Computed values

- FeGaPt<sub>2</sub> (space group I4/mmm, No. 139), uniaxially strained by -2% along [001]: r²SCAN N(E) within ~0.2 eV of E<sub>F</sub> 0.379 states/eV per atom, average band velocity magnitude at E<sub>F</sub> 5.715 10⁵ m/s, spin polarization P close to the Fermi level -47.40 %, largest local magnetic moment (spin contribution) 3.105 Bohr magnetons
- B<sub>4</sub>CrMn (space group P6/mmm, No. 191): PET-OMat-S (machine-learned potential) volume 7.6 A^3/atom
- V3B4 (space group Immm): LDA N(E) within ~0.2 eV of E<sub>F</sub> 0.419 states/eV per atom
- CoPdRh<sub>6</sub> (space group P4/mmm, No. 123): HSE06 computed bandgap 0.00 eV
- Ru2VO6 (space group P-421m): GGA-PBEsol volume 10.0 A^3/atom
- RuY (space group R-3m, No. 166): r²SCAN bulk modulus B 101 GPa
- GeS<sub>2</sub> (space group I-42d, No. 122), ε<sub>biax</sub> = -1% in the (100) plane: DD-RSH-CAM computed min. direct gap 4.554 eV
- Ge<sub>6</sub>PbSi (space group I-4, No. 82), (110) biaxial strain, ε<sub>∥</sub> = -2.25%, ε<sub>⊥</sub> = 0: r²SCAN avg. NN distance r<sub>NN</sub> 2.432 Å, shortest Ge–X distance (X in the first shell) 2.388 Å, distance from Ge to its farthest first-shell neighbor 2.643 Å
- ordered Hf<sub>0.2</sub>Ti<sub>0.8</sub>N (space group I4/mmm, No. 139): GFN1-xTB (tight binding) bulk modulus B 223 GPa
- MgRh<sub>3</sub>Y<sub>3</sub>Zn<sub>2</sub> (space group Amm2, No. 38): PET-MAD-S 1.6 (machine-learned potential) lowest zone-center optical phonon frequency (negative if imaginary) 85.25 cm⁻¹
- K2NbVS4 (space group P-6m2): SevenNet-l3i5 (machine-learned potential) bulk modulus B 58 GPa
- AgCo<sub>2</sub>Cu<sub>4</sub>Mg (space group Pmm2, No. 25), at the lattice parameters of Co<sub>2</sub>Cu<sub>4</sub>AgAl: r²SCAN N(E) within ~0.2 eV of E<sub>F</sub> 0.398 states/eV per atom, spin polarization P close to the Fermi level -34.75 %, largest local magnetic moment (spin contribution) 1.751 Bohr magnetons